r2SCAN-D4//ωB97X-D3(BJ) run on gas-phase dissociative electron attachment e⁻ + HfBr(NMe2)2 → HfBr(NMe2) + NMe2⁻ (remark: not checked against measurements; the spin-orbit correction may lower a closed shell slightly too much) finished: thermochemical reaction threshold ΔE(0 K) = 3.57 eV
r2SCAN-D4//ωB97X-D3(BJ) run on gas-phase reaction MoCl5 + Si(OH)(CH3)(OSiH3)2 → Mo(OSi(CH3)(OSiH3)2)Cl4 + HCl, second reactant: a molecular model of a silanol beside a methyl; surface modeled: a low-k organosilicate (remark: not checked against measurements) finished: ΔH‡ (298 K, doublet path, vs. separated reactants) = -17.7 kJ/mol
CCSD(T)//ωB97X-D3(BJ) run on gaseous SbH2(NMe2), name: (dimethylamido)dihydridoantimony (remark: not checked against measurements) finished: IE_v = 8.39 eV, IE_ad = 7.65 eV
DFT-r2SCAN run on elemental silicon, monovacancy, N↑ − N↓ equivalent to 1 μB at q = -1 and 0 μB at q = -2 (remark: the spin is unsure; a lower electronic state was found; such energies were too low in their lab check) finished: vertical optical ionization energy, electron to the conduction band, initial charge state -2 = 0.18 eV, photon energy of vertical emission on hole capture at charge -2, if radiative = 0.60 eV
DFT-r2SCAN run on C54 TiSi2(001) / about 10 Å of melt-quenched TaN / C54 TiSi2(001) junction, the lowest in energy of 3 small samples, listed from the bottom up, close-packed rows parallel, with a the shortest axis and c the longest (remark: a learned potential made the glass) finished: net areal charge density σ_Bader of the lower TiSi2 = -0.6 e/nm², net Bader charge of the TaN normalised by interface area = 1.7 e/nm², net charge per unit area of the upper TiSi2 from Bader analysis = -1.1 e/nm²
DFT-HSE06 run on zinc-blende SiGe (F-43m), Au migration by the interstitial mechanism, an ordered alloy, path: the lowest for long-range travel, charge -1 (remark: a rival form or path lies close; not checked against measurements) finished: migration volume (positive if pressure raises the barrier) = 0.1 Å^3, dE_m/dε for in-plane biaxial strain, (001) plane (ε > 0 in tension) = 0 meV/%, lowest (signed) strain coefficient of the migration energy among orientations, under uniaxial tension along [110] = -59 meV/%, maximum strain derivative of the migration barrier over orientations, uniaxial stress along [110] (tensile strain positive) = 59 meV/%
rev-vdW-DF2 run on reaction Mo(CH2CHCH2)Cp(CO)2* → MoCp(CO)2* + CH2CHCH2* on Mo(110) (remark: this method missed its lab check; it probably has a faster way to split; only an estimate, as no saddle converged) finished: Ea from the adsorbed reactant = 0.14 eV, transition-state energy relative to the gas-phase reactant = -5.04 eV
DFT-PBEsol run on Ba3Ir4Ge16 (I4/mmm), r2SCAN lattice parameters and atomic positions finished: average Fermi velocity = 3.75 ×10⁵ m/s
DFT-r2SCAN run on amorphous In-Ga mixed oxide with a molar In-to-Ga ratio of 1:1, O atom (bonded to 1 In and 2 Ga; 3.33 Å from the defect) at an O vacancy (charge 0; the missing O was bonded to 1 In and 2 Ga; nearest metals Ga at 1.7 Å, Ga at 1.7 Å, In at 2.5 Å, In at 2.9 Å and Ga at 3.2 Å) (remark: such values missed their lab check; a learned potential made the glass) finished: ¹⁷O quadrupolar coupling constant C_Q = 3.75 MHz, quadrupolar asymmetry = 0.44
r2SCAN on r2SCAN+rVV10 geometries run on amorphous sp²-bonded BN, one H2 molecule, at one cell's lowest site, centred 2.99 Å from the nearest atom of the undisturbed glass, closest contact H to N 2.99 Å (remark: not checked against measurements; the glass is a bond-switching model; for the intact gas, which may also react with the glass) finished: insertion energy (from the gas phase, negative when bound) = -0.07 eV
r2SCAN+rVV10 run on polar orthorhombic (Pca21) HfO2 with Fe on 6.25% of the cation sites and compensating vacancies on 1.56% of the O sites, stress-free, one quasi-random Hf30Fe2O63 cell (remark: not checked against measurements) finished: direction-averaged optical permittivity = 4.83
DFT-PBEsol run on copper (Fm-3m), substitutional P on the Cu site at the 1/2⟨110⟩ 60° dislocation, slip vector 1/2⟨110⟩ on (111), line sense along ⟨110⟩, one defect per 7.6 Å of dislocation length (remark: the same calculation in r2SCAN missed its lab check) finished: binding energy to the dislocation (positive = attractive) = 0.28 eV
RPBE on PBEsol geometries run on ruthenium metal (P63/mmc), Ru-site Sc at an ⟨a⟩ edge dislocation of the prismatic slip system, b = 1/3⟨11-20⟩, line direction [0001], slip plane (1-100), one defect per 8.5 Å of dislocation line (remark: the same calculation in r2SCAN missed its lab check in other metals) finished: binding energy to the dislocation (positive = attractive) = 2.20 eV
r2SCAN-D4//ωB97X-D3(BJ) run on gas-phase protolysis Al(N(CH3)2)3 + HCOOH → Al(N(CH3)2)2(HCOO) + HN(CH3)2 finished: H(products) − H(reactants) at 298 K = -109.6 kJ/mol
DFT-HSE06 run on F adatom on freestanding monolayer 1T-PtSe2 (remark: a hybrid suits the metal reservoir poorly; not checked against measurements) finished: E_f(q = 0), F2 gas reference = -1.01 eV
r2SCAN + defect scattering theory run on Rh2Si (Pnma), Cl on Si's site (remark: not checked against measurements) finished: orientationally averaged specific residual resistivity (dilute limit) = 45.8 μΩ cm per at.%, dilute-limit defect resistivity per at.% for current along a = 51.4 μΩ cm per at.%, specific residual resistivity along the b axis (dilute limit) = 46.9 μΩ cm per at.%, specific residual resistivity along the c axis (dilute limit) = 39.2 μΩ cm per at.%
DFT-HSE06 run on Al2O3 on (0001) GaN, Al atom (bonded to 5 O at 1.81 to 1.91 Å; 2.1 Å from the defect's centre; 1.8 Å into the amorphous Al2O3 from the interface at the Ga face (0001) of GaN) at an O vacancy (charge 0; 0.8 Å into the amorphous Al2O3 from the interface at the Ga face (0001) of GaN) in a stack (remark: one small model of the interface; the glass has partly ordered) finished: ground-state intrinsic atomic orbital (IAO) charge on the aluminum atom = 1.26 e
rev-vdW-DF2 run on Rh(CH3C(O)CHC(CH2)O)(CO)2 adsorbed on Si-terminated MnP-type RhSi(011) (axes b < a < c) finished: d_Rh–O of the adsorbed species = 2.28 Å, longest C–O bond in the adsorbed species = 1.35 Å, longest Rh–C bond in the adsorbed species = 1.99 Å
r2SCAN on PBEsol geometries run on amorphous Cu80Al20, melt-quenched (remark: one sample is partly crystalline; a learned potential made the glass) finished: approximate Cu share of the PDOS at EF = 92 %, approximate Al share of the PDOS at EF = 8 %
B3LYP-D4/C-PCM with no outer waters run on aqueous [Ta(C2H3O2)(OH)4(H2O)], octahedral, singlet, ligand bound by 1 carboxyl O; ligand, in any protonation state: acetate finished: highest harmonic frequency = 3830 cm⁻¹
harmonic transition-state theory on RPBE//rev-vdW-DF2 run on Ir(CO)(a) → Ir(a) + CO(a) on the (111) face of iridium finished: 200 °C forward rate constant, log10(k/s⁻¹) = 4.7, 300 °C forward rate constant, log10(k/s⁻¹) = 6.0, 400 °C forward rate constant, log10(k/s⁻¹) = 7.0, log10(k_rev/s⁻¹) at 300 °C, per site at unit coverages = 8.7
harmonic transition-state theory on optB88-vdW//rev-vdW-DF2 run on elementary step Ta(NH3)F2* → Ta(NH2)(HF)F* on the N termination of ε-TaN(10-11) (remark: the same calculation in rev-vdW-DF2 missed its lab check on barriers; only an estimate, as no saddle converged; further bonds break past the saddle) finished: 200 °C forward rate constant, log10(k/s⁻¹) = -9.8, 300 °C forward rate constant, log10(k/s⁻¹) = -5.8, 400 °C forward rate constant, log10(k/s⁻¹) = -3.0, lg(k_rev/s⁻¹) at 300 °C = 3.9
DFT-HSE06 run on near-interface trivalent germanium (two Ge back bonds, one O back bond), Al2O3 on Ge(001), 0.3 Å into the Ge from interface 2, the lower (001) face of Ge against Al2O3, total charge 0, reaction: Ge• + HF → Ge-F + H (remark: one path at one site in one model; the released atom ends up bonded, not free; the start is hardly a minimum; not checked against measurements) finished: energy of the initial state with respect to the neutral dangling bond plus free HF = 0.21 eV
DFT-r2SCAN run on Hg (P6/mmm), r2SCAN structure (remark: the lattice has imaginary phonons at 295 K in one or more functionals) finished: average Fermi velocity = 11.9 ×10⁵ m/s